PET-OMAD-S (machine-learned potential) predicts that ZnHgSe2 (space group P3m1) has a formation energy per atom of -0.41 eV/atom.
LDA predicts that HfWZr2Si4 (space group Pm) has an electronic DOS in a window of about ±0.2 eV centered on the Fermi energy of 0.497 states/eV per atom.
optB88-vdW predicts that Ta2TiHfN4 (space group P2/m) has a cell volume per atom of 10.8 Å3/atom.
r2SCAN predicts that Ta2Ag (space group Cmmm) (on the lattice of Mo2Ag) has a ⟨dNN⟩ of 2.718 Å and an average distance from the Ta site to its first coordination shell of 2.870 Å.
TPSS predicts that Ge3Sn (space group P-4m2) ([110] axis strained uniaxially by +1.2%) has a cell volume per atom of 26.8 Å3/atom.
PBE gives cubic perovskite KNiF3 (space group Pm-3m) (-2.4% uniaxial strain along [110]) a calculated density of 3.897 g cm⁻³, a ⟨dNN⟩ of 2.175 Å, a shortest K nearest-neighbour distance of 2.798 Å, a longest K–neighbour distance in the first coordination sphere of 2.895 Å and an average lateral strain of 0.693 %. Experiment gives unstrained KNiF3 (perovskite, Pm-3m) a density of 3.99 g/cm³.
PBE gives AlBiO3 (space group R32) a directionally averaged hole effective mass (harmonic mean) of 0.952 m_0.
PBE predicts that ZnHg2Pd (space group Pmm2) ((001) in-plane biaxial strain of -1.5%) has an electronic DOS in a window of about ±0.2 eV centered on the Fermi energy of 0.348 states/eV per atom.
PBEsol predicts that BaSrZr2O6 (space group Amm2) has a minimum optical phonon frequency ω_min at the Γ point (imaginary modes negative) of -29.96 cm^-1.
r2SCAN gives B2 NiTi (space group Pm-3m) a lattice parameter along the a axis of 2.991 Å, a calculated density of 6.613 g cm⁻³ and a ⟨dNN⟩ of 2.590 Å. As measured, NiTi (Pm-3m) has a = 3.019 Å (CsCl type) and a density of 6.45 g/cm³ (austenite, typical value for wire).
PBE+U gives MnCrBi2O6 (space group C2/c) a cell volume per atom of 12.7 Å3/atom.
MACE-MPA-0 (machine-learned potential) predicts that HgTi2O2 (space group P4mm) has a formation energy per atom of -1.78 eV/atom.